DFT results

When monoclinic Ag3 Cd2 Cu1 S4 Si2 Te4 (C2) is calculated with HSE, the energy of mixing ΔE_mix (reference states: Cu2CdSiS2Te2 and Ag2CdSiS2Te2, both in space group Fmm2) is 4.245 meV per atom.